Simulation summary

compound & system & theory & remark & vertical excitation energy from the defect level to the CBM, initial charge state -2 [eV] \\
\hline
monoclinic hafnia & Mo_i, spin-polarized, total moment 1 μB at charge state -1 and 0 μB at charge state -2 & r2SCAN & such energies were too low in their lab check & 0.98 \\